DFT results

Sc5GeS5 (space group C2/m), Se substituting for S (site 2 of 3), 1 in 20 by r²SCAN -> substitution energy 0.53 eV
Al$_3$GaInN$_5$ (space group Cm), germanium atom occupying an aluminum lattice site (site 2 of 3), 1 of 9 replaced by LDA -> calculated widest gap near the Fermi level 1.623 eV, calculated gap between filled and empty levels 0.000 eV
InPd$_4$Sr$_2$As$_3$ (space group C222), cadmium atom occupying a palladium lattice site (site 1 of 3), 1 of 12 replaced by HSE06 -> density of states within about 0.4 eV of the Fermi level 0.390 states/eV per atom
SnCd$_2$Ag$_2$Au$_4$ (space group C2/m) by LDA -> calculated band gap 0.00 eV